First-principles data

Within LAK, F_i in a-HfO2/a-SiO2 between TiN(001) electrodes (+1.7 O/nm²) (2.6 Å inside the electrode from interface 1 (with the amorphous HfO2), 8.6×10¹³ per cm²) (remark: one site in one model; another form of the defect shifts it differently; only its sign was checked against measurements) is found to have an electron injection barrier shift (positive = EWF increase) of 0.01 eV.
Within DFT-PBEsol, the O site occupied by H in a stack of amorphous HfO2 between two TiN(001) contacts (interface 1, 1.8 Å from the electrode's outermost plane, site bonded to 2 Hf and 1 Ti, 8.6×10¹³ /cm²) (remark: one site in one model; only its sign was checked against measurements) is found to have an electron injection barrier shift (positive = EWF increase) of -0.08 eV.